Q: What does ωB97M-V//ωB97X-D3(BJ) give for gas-phase elimination of an atomic hydrogen anion from SnH₂(AsH₃)⁻ to leave SnH(AsH₃) (remark: not checked against measurements)?
A: The dissociation energy at 0 K is 2.72 eV.

Task: estimate the ωB97M-V//ωB97X-D3(BJ) result for the gas-phase dissociation SiF3(NMe2)⁺ → SiF3 + NMe2⁺ (remark: not checked against measurements; a ground state's spin is unsure; the ion is taken intact, though it has a lower isomer).
Answer: dissociation energy at 0 K 4.46 eV

Task: estimate the ωB97M-V//ωB97X-D3(BJ) result for the gas-phase reaction WOS₂⁻ → WS₂⁻ + O (remark: not checked against measurements).
Answer: dissociation energy at 0 K 7.59 eV

Q: What does ωB97M-V//ωB97X-D3(BJ) give for the gas-phase dissociation AgCl(C2H4)⁻ → AgCl⁻ + C2H4 (remark: not checked against measurements)?
A: The dissociation energy at 0 K is 0.29 eV.

Q: What does ωB97M-V//ωB97X-D3(BJ) give for the dissociation of gaseous Si₂H₅Cl⁺ into isomerized SiH₂ClSiH₂⁺ and atomic H (parent molecule: chlorodisilane) (remark: not checked against measurements)?
A: The dissociation energy at 0 K is 1.35 eV.

Q: What does ωB97M-V//ωB97X-D3(BJ) give for the gas-phase dissociation GaCl(NEt2)⁻ → GaCl + NEt2⁻ (remark: not checked against measurements)?
A: The dissociation energy at 0 K is 2.46 eV.

Task: estimate the ωB97M-V//ωB97X-D3(BJ) result for the gas-phase dissociation Si(SiMe3)Cl2⁻ → SiCl2⁻ + SiMe3 (remark: not checked against measurements).
Answer: dissociation energy at 0 K 2.86 eV

Q: What does ωB97M-V//ωB97X-D3(BJ) give for the gas-phase dissociation AcOEt⁻ (in loosely held pieces) → OAc + C2H5⁻ (parent molecule: ethyl acetate) (remark: not checked against measurements; the ion is at best metastable)?
A: The dissociation energy at 0 K is 3.72 eV.

Task: estimate the ωB97M-V//ωB97X-D3(BJ) result for gas-phase elimination of an atomic iodine anion from SiFClI₂⁻ to leave SiFClI (remark: not checked against measurements).
Answer: dissociation energy at 0 K 1.59 eV

Q: What does ωB97M-V//ωB97X-D3(BJ) give for the gas-phase reaction CoS₂⁻ → CoS⁻ + S (remark: not checked against measurements; a ground state's spin is unsure)?
A: The dissociation energy at 0 K is 4.27 eV.

Task: estimate the ωB97M-V//ωB97X-D3(BJ) result for the gas-phase dissociation IrCp(NMe3)⁻ (rearranged) → IrCp⁻ + NMe3 (remark: not checked against measurements).
Answer: dissociation energy at 0 K 0.80 eV

Q: What does ωB97M-V//ωB97X-D3(BJ) give for gas-phase elimination of an atomic oxygen anion from Ni(O)H⁻ to leave NiH (remark: not checked against measurements)?
A: The dissociation energy at 0 K is 4.06 eV.

Task: estimate the ωB97M-V//ωB97X-D3(BJ) result for the gas-phase dissociation VO(OH)2⁺ → VO(OH)⁺ + OH (remark: not checked against measurements).
Answer: dissociation energy at 0 K 3.75 eV

Task: estimate the ωB97M-V//ωB97X-D3(BJ) result for the gas-phase dissociation SiF3(StBu)⁻ (in loosely held pieces) → SiF3 + StBu⁻ (remark: not checked against measurements).
Answer: dissociation energy at 0 K 3.01 eV

Task: estimate the ωB97M-V//ωB97X-D3(BJ) result for the gas-phase reaction SbF₂⁻ → SbF⁻ + F (remark: not checked against measurements).
Answer: dissociation energy at 0 K 4.60 eV

Q: What does ωB97M-V//ωB97X-D3(BJ) give for the gas-phase dissociation AlH(OMe)2⁺ → AlH(OMe) + OCH3⁺ (rearranged) (remark: not checked against measurements)?
A: The dissociation energy at 0 K is 2.39 eV.

Task: estimate the ωB97M-V//ωB97X-D3(BJ) result for loss of neutral NCO from SiH(NCO)⁻ to form SiH⁻ in the gas phase (remark: not checked against measurements).
Answer: dissociation energy at 0 K 4.71 eV

Q: What does ωB97M-V//ωB97X-D3(BJ) give for the gas-phase dissociation GaEtCl⁺ → GaCl + C2H5⁺ (remark: not checked against measurements)?
A: The dissociation energy at 0 K is 1.78 eV.

Q: What does ωB97M-V//ωB97X-D3(BJ) give for the gas-phase dissociation ZrH3(SH)⁺ (rearranged) → ZrH3⁺ + SH (remark: not checked against measurements)?
A: The dissociation energy at 0 K is 3.31 eV.

Q: What does ωB97M-V//ωB97X-D3(BJ) give for the gas-phase dissociation MoO2EtCl⁺ → MoO2Cl⁺ + C2H5 (remark: not checked against measurements)?
A: The dissociation energy at 0 K is 2.30 eV.

Q: What does ωB97M-V//ωB97X-D3(BJ) give for WF₅⁺ formation via neutral loss of NH₂ from WF₅(NH₂)⁺ in the gas phase (remark: not checked against measurements)?
A: The dissociation energy at 0 K is 2.13 eV.

Task: estimate the ωB97M-V//ωB97X-D3(BJ) result for the gas-phase dissociation n-C5H12⁺ → CH3CHCH2CH2CH3 + H⁺ (parent molecule: pentane) (remark: not checked against measurements).
Answer: dissociation energy at 0 K 7.60 eV

Q: What does ωB97M-V//ωB97X-D3(BJ) give for the gas-phase dissociation Cu(acac)(PF3)⁻ → Cu(acac) + PF3⁻ (acac: acetylacetonato) (remark: not checked against measurements)?
A: The dissociation energy at 0 K is 1.94 eV.

Q: What does ωB97M-V//ωB97X-D3(BJ) give for formation of CHF₂CF₂⁻ and H from the weakly bound fragment complex CHF₂CHF₂⁻ in the gas phase (parent molecule: 1,1,2,2-tetrafluoroethane) (remark: not checked against measurements; the ion is at best metastable)?
A: The dissociation energy at 0 K is 2.21 eV.